Formula; Space group; Method; Result
Li₂BaSiTe₄; I-42m; r2SCAN+rVV10; bulk modulus 30 GPa
Cs₂S₂O₅ (100); P2₁/m; r2SCAN+rVV10; surface energy σ 0.24 J m⁻²